Rb<sub>2</sub>AsOF<sub>5</sub> (space group I4mm, No. 107) | HISS | calculated energy gap 6.5 eV
AlSiS (space group R-3m, No. 166), ε<sub>biax</sub> = +1.5% in the (0001) plane | DD-PBE0 | calculated energy gap 1.9 eV
β-Na<sub>3</sub>SbS<sub>4</sub> | DFT-HSE06 | calculated energy gap 3.2 eV
SO<sub>2</sub> (space group P2<sub>1</sub>, No. 4), at a pressure of 1.5 GPa | DD-r²SCANH | calculated energy gap 6.4 eV